First-principles data

Calculations on Sc substituting for Al at the asymmetric 35.4° grain boundary (1 -4 1)/(-11 -4 5) (Σ27) in L12 Al3Sc (most stable configuration found, antisite areal density 3.76 nm⁻²) with PBEsol (remark: not checked against measurements) yield a ⟨E_seg⟩ per antisite atom (bulk Al3Sc substitutional reference, negative if bound) of -1.15 eV.